DFT results

- ordered W$_{0.5}$Mo$_{0.5}$Se$_2$, two-dimensional crystal, under an in-plane biaxial strain of +2%: PBE0@PBE calculated VBM–CBM gap 2.42 eV